DFT results

HISS run on TlBr2I in P63/mmc finished: theoretical smallest direct gap = 3.206 eV, hole effective mass mh* harmonically averaged over directions = 1.556 m_0
r2SCAN run on SrMgCu2 in R3m, on the lattice of SrMgZn2 finished: average nearest-neighbor distance = 2.778 angstrom, mean bond length between the Cu site and its 6 nearest neighbours = 2.659 angstrom